{"compound": "Sn at the Σ3 (111)[1-10] symmetric tilt grain boundary in bcc Mo", "system": "one solute atom per 0.69 nm²", "method": "DFT-r2SCAN", "remark": "not checked against measurements", "free-surface segregation energy, ΔE_seg^FS, relative to substitutional solute in bulk Mo, for the lowest-energy site on either fracture surface (negative = segregation favored) [eV]": -2.53}